c-Si, defect pair of the cobalt interstitial and a substitutional aluminum dopant (Co_i–Al_Si), C3v-symmetric defect, net charge 0; PBEsol at r²SCAN's lattice (remark: further local modes may be missing); mean Al–Si distance over 4 neighbors of the defect Al atom in a 64-site cell 2.443 angstrom